Calculated properties

DFT-HSE06 run on In2Te3 (diindium tritelluride) (space group No. 167), (0001) facet, d_slab = 6.7 Å finished: calculated Eg (direct) = 0.827 eV [experiment: bulk In2Te3 (F-43m): smallest direct gap 1.14 eV (298 K)]
WC run on KAuCl2 (space group No. 194), (11-20) facet, d_slab = 9.9 Å finished: calculated Eg (direct) = 3.661 eV